1. a 2-atom Mg cluster on bare α-Al2O3(0001), lowest flat-lying form: r2SCAN+rVV10 shortest Mg-Mg bond length in the cluster 3.08 Å, d_min to surface O 2.04 Å, net Bader charge of the cluster 2.68 e, net spin magnetisation of the cluster by Hirshfeld partitioning 0.4 Bohr magnetons, adhesion energy from a single-point free-cluster reference at the supported geometry (positive if bound) 3.07 eV